{"formula": "LiSbO3", "sg": "R3c", "xc": "r2SCAN", "magnetic moment per atom [Bohr magnetons per atom]": 0.00}
{"formula": "YAl3O6", "sg": "C2/m", "xc": "r2SCAN", "magnetic moment per atom [Bohr magnetons per atom]": 0.00}
{"formula": "CaMgTi2O6", "sg": "R-3", "xc": "r2SCAN", "magnetic moment per atom [Bohr magnetons per atom]": 0.00}
{"formula": "BaSrPt", "sg": "Pnma", "xc": "r2SCAN", "magnetic moment per atom [Bohr magnetons per atom]": 0.00}
{"formula": "Zr2MoO4(PO4)2", "sg": "Pbcn", "xc": "r2SCAN", "magnetic moment per atom [Bohr magnetons per atom]": 0.00}
{"formula": "PbGaCl3", "sg": "R3c", "xc": "optB86b-vdW", "magnetic moment per atom [Bohr magnetons per atom]": 0.00}
{"formula": "MgPt2ZnSn2", "sg": "I-42d", "xc": "r2SCAN+rVV10", "magnetic moment per atom [Bohr magnetons per atom]": 0.00}
{"formula": "Ac3AgGeO7", "sg": "P63", "xc": "r2SCAN", "magnetic moment per atom [Bohr magnetons per atom]": 0.00}
{"formula": "SrLa3GeSe3", "sg": "Pm-3m", "xc": "r2SCAN", "magnetic moment per atom [Bohr magnetons per atom]": 0.00}
{"formula": "SrHg3Bi", "sg": "I4mm", "xc": "r2SCAN", "magnetic moment per atom [Bohr magnetons per atom]": 0.00}
{"formula": "CsMo3S3", "sg": "P63/m", "xc": "PBE", "magnetic moment per atom [Bohr magnetons per atom]": 0.00}
{"formula": "cadmium thiogallate (CdGa2S4)", "xc": "r2SCAN", "magnetic moment per atom [Bohr magnetons per atom]": 0.00}